DFT results

| crystal | space group | case | method | remark | result |
|---|---|---|---|---|---|
| tetragonal PbTiO$_{3}$ | - | Al at an interstitial site (Al$_{\mathrm{i}}$) | DD-RSH-CAM | a lower state may be missing; this method missed its lab check on levels | full width at half maximum of the emission band at 300 K for hole capture at charge +2 0.76 eV |
| the gas-phase ion-pair formation e⁻ + CoMe(CO)2 → Co(CO)2⁺ + CH3⁻ + e⁻ | - | - | B2GP-PLYP-D3(BJ)//ωB97X-D3(BJ) | not checked against measurements | thermochemical threshold E$_{th}$(0 K) 8.72 eV |
| clean tungsten (110) surface | - | tricarbonyl(trimethylenemethane)ruthenium adsorbed on a full inhibitor layer of butanethiol (bound by BuSH → C4H9* + S* + ½ H2; 2.7 per nm²), surface cell area 1.48 nm² | rev-vdW-DF2//r2SCAN+rVV10 | not checked against measurements | adsorption energy of the intact molecule, negative when bound -0.51 eV |
| amorphous SiO2 with 4.1 OH per nm² | - | reaction O-[C2H6ClSi]* + MoCl5 → O-MoCl4* + [C2H6ClSi]Cl at a full inhibitor layer of dichlorodimethylsilane (bound by SiMe2Cl2 + H* → SiC2H6Cl* + HCl; 2.8 per nm²), less one molecule per cell,, 1.45 nm² cell, gas at 10 Pa | transition-state theory on r2SCAN+rVV10 | not checked against measurements; from a constrained structure, not a true saddle; one patch of a glass that a learned potential made; the slab has a lower form; the true top may be higher; with estimated vibrations | log10 of the frequency factor for reaction of the adsorbed molecule in s⁻¹ at 400 °C 11.6; log10(k/s⁻¹) from the adsorbed state at 400 °C 2.8 |
| WN | Pm$\bar{3}$m | interstitial Ru diffusion | r²SCAN | not checked against measurements; a lower path may be missing | barrier to long-range 3D migration 5.01 eV; solution energy at the highest saddle point, relative to bulk Ru 6.71 eV |
| gaseous AsHBr2 | - | name: dibromoarsine | CCSD(T)//ωB97X-D3(BJ) | not checked against measurements | adiabatic ionization potential 9.67 eV; VEA 0.32 eV; electron affinity E(optimized neutral) − E(optimized anion) 1.90 eV; anion vertical detachment energy 3.80 eV |
| gas-phase reaction In(nPr)3 → In(nPr)2 + nPr | - | - | CCSD(T)//PBE0-D3(BJ) | not checked against measurements | bond dissociation enthalpy at 298 K 251.6 kJ/mol |
| Si at the Σ5 (310)[001] symmetric tilt grain boundary in fcc Cu | - | Cu-site substitution, solute areal density 2.47 nm⁻² | PBEsol + Landauer transport | the same calculation in r2SCAN missed its lab check on pure metals' clean boundaries; may not be converged | ΔRA relative to the clean boundary 0.102 fΩ m²; area-normalized resistance 0.253 fΩ m²; mean electron reflection probability 22.5 %; Landauer conductance per unit area 0.8890 ×10¹⁵ S/m² |
| two-Si-backed N dangling-bond trap near the Si$_{3}$N$_{4}$-on-Si(001) interface | - | 0.0 Å into the Si from interface 2, total charge +1, reaction: among the atoms of N-H + H in a bond of the channel, a step that breaks Si-H and Si-H and forms Si-Si and N-H | HSE06 + transition-state theory with a kT/h prefactor | one path at one site in one model; a more direct path may be much lower; this method missed its lab check | log10(k$_{reverse}$ [s⁻¹]) at 125 °C, incl. ZPE -13.9; log10(k$_{reverse}$ [s⁻¹]) at 400 °C, incl. ZPE -2.7 |
| free pair of neutral tellurium and platinum atoms | - | lowest-energy state found, with respect to the isolated atoms | scalar-relativistic ωB97M-V | not checked against measurements | E$_{int}$ at R = 0.9 Å 516.2 eV; E$_{int}$ at R = 1 Å 326.7 eV; E$_{int}$ at R = 1.1 Å 209.5 eV |
| CuAl$_{2}$ | I4/mcm | random distribution of copper vacancies, 9% of Cu sites, equivalent to 2.9 per 100 total lattice sites, no thermal vibrations, isotropic average | LDA + Kubo-Greenwood on PBEsol geometries | not checked against measurements; over 15% unsure, as the sampled cells differ; the extrapolation to zero broadening is over 20% unsure | residual resistivity ρ$_{0}$ 5.2 μΩ-cm; ρ$_{res}$/c (c = defect concentration) 1.8 μΩ cm per % of sites |
| free-standing (001) slab of monoclinic (P21/c) ZrO$_{2}$ with 6 cation layers | - | 2 HF(ads) per side per cell, cell area 27 Å² | LDA on r2SCAN+rVV10 geometries | not checked against measurements | surface energy γ (mean of both faces, relative to the crystal and free HF at 0 K) -0.88 J m-2; energy with respect to the bulk monoclinic (P21/c) phase and isolated HF at 0 K -245.1 meV per cation; reaction energy per HF taken up by the bare film (negative if exothermic) -2.276 eV |
| a free-standing (112) film of 8 cation layers cut from tetragonal (P42/nmc) Hf0.5Zr0.5O2 | - | indexed on a 3.6 × 3.6 × 5.2 Å cell, Hf and Zr in alternate planes, in-plane lattice relaxed, with areas as cut, bare | LDA on r2SCAN+rVV10 geometries | not checked against measurements | bulk energy of the parent phase with respect to monoclinic P21/c bulk 84.7 meV per cation |
| amorphous InGaZnO$_{4}$ with 0.9 oxygen atoms per nm² of its clean surface exchanged for fluorine at 2 F per O | - | removal of one surface atom as ZnF2(g), 1.16 nm² supercell | HSE06//r2SCAN+rVV10 | not checked against measurements; an upper bound; one patch of a glass that a learned potential made | lowest-energy removal cost among the sites examined, any ligands taken off the surface 4.22 eV |
| gas-phase ion-pair formation e⁻ + TiMe2 → TiMe⁺ + CH3⁻ + e⁻ | - | - | B2GP-PLYP-D3(BJ)//ωB97X-D3(BJ) | not checked against measurements | thermochemical threshold E$_{th}$(0 K) 9.02 eV |
| the reaction CH2C(C)CH2* + O* → CH2C(C)CH* + OH* on Ru(10-11) | - | - | RPBE//rev-vdW-DF2 | not checked against measurements | reaction energy with each species adsorbed separately 0.61 eV |
| AlMe3 adsorbed on Si(111), with one CH3 on each top Si atom | - | intact molecule, surface coverage 0.87 nm^-2 | rev-vdW-DF2//r2SCAN+rVV10 | not checked against measurements; counts from the monomer, though the vapour can be largely dimers | adsorption energy (negative if bound) -0.40 eV |
| pyrrole adsorbed on Si0.5Ge0.5(100)-(2×1), with one H on each dimer atom | - | intact molecule, surface coverage 0.82 nm^-2 | r2SCAN+rVV10 | not checked against measurements; one random arrangement of the alloy | adsorption energy (negative if bound) -0.32 eV |
| AlN(10$\bar{1}$0) with NH$_{2}$ and H coadsorbed one per site on all first-layer Al and N atoms respectively | - | band of the wag of NH2 bonded to Al and Mo (mixed with the twist of NH2 bonded to Al and Mo; one mode per cell) at the reacting site after the step N-H* + MoO2Cl2 → N-MoO2Cl* + HCl, 0.9 nm² surface cell | r2SCAN+rVV10 | not checked against measurements; the product may have lower forms | per-cell infrared absorption intensity for light polarized normal to the surface 6.3 km/mol |
| the gas-phase dissociation SiI → Si + I | - | - | PBE0-D3(BJ)//ωB97X-D3(BJ) | not checked against measurements | bond dissociation energy D_0 3.13 eV |
| polar Pca2₁ phase of ZrO$_{2}$ with 18.8 cat.% Yb and compensating vacancies on 4.69% of O sites | - | relaxed lattice parameters and positions (zero stress), one Zr$_{26}$Yb$_{6}$O$_{61}$ SQS, no configurational averaging | GGA-PBEsol | not checked against measurements; the polar phase is strongly distorted | bulk modulus K (VRH) 190 GPa; isotropic aggregate shear modulus, (G$_{V}$ + G$_{R}$)/2 80 GPa |
| beta-SrSi2 | I41/amd | r2SCAN structure | PBEsol + Boltzmann transport with a constant mean free path | the same calculation in r2SCAN missed its lab check; a component's sign depends on the scattering that is assumed | ordinary Hall coefficient R$_{0}$ at 295 K in a weak field parallel to a (negative for electron-like carriers) 0.945 ×10⁻¹⁰ m³/C; low-field ordinary R$_{H}$ (295 K, H ∥ c) -0.715 ×10⁻¹⁰ m³/C; orientationally averaged weak-field ordinary Hall coefficient at 295 K 0.391 ×10⁻¹⁰ m³/C |
| m-HfO$_{2}$ | - | Au-for-Hf substitution (AuHf), charge +2, spin 1/2, about C1 symmetry, nucleus: Hf with 7 O at 2.01 to 2.29 Å, 2.19 Å from the atom with the most spin, mean of 2 alike | r2SCAN on HSE06 geometries | the isotropic part lacks core polarization | Hf-177 isotropic HFCC -14.4 MHz; dipolar ¹⁷⁷Hf hyperfine coupling constant T (A∥ = a$_{iso}$ + 2T) 0.75 MHz |
| GaN | - | Os-for-Ga substitution (OsGa), overall spin moment 0 μB when the defect charge is +1, 1 μB when it is 0 | HISS | such values missed their lab check | vertical luminescence energy for conduction-band electron capture, initial defect charge +1 0.21 eV; vertical defect-to-conduction-band transition energy, initial charge 0 1.63 eV; vertical photoluminescence energy for hole capture at charge 0 2.43 eV; E$_{abs}$ for hole photoemission to the valence band from q = +1 (vertical) 3.85 eV |